Simulation summary

| Formula | Method | Remark | E_vac − EF [eV] |
|---|---|---|---|
| coherently strained Zn monolayer on Cu(111) | DFT (PBEsol) | the added element's arrangement is assumed | 4.63 |